DFT results

rev-vdW-DF2//r2SCAN+rVV10 run on clean Si(001) 2×1 surface, four-dimer cell, reaction Si2H6(g) → Si2H5* + H* (dissociative adsorption) at the two atoms of one dimer (bare Si and bare Si), in-plane supercell area 1.18 nm² (remark: r2SCAN+rVV10 missed its lab check on barriers) finished: surface reaction barrier from the adsorbed reactant, E_act = 0.17 eV, apparent barrier referenced to separated reactants = -0.35 eV, backward reaction barrier = 1.96 eV, energetic span δE, max(E_j − E_i) with state j after state i = 0.17 eV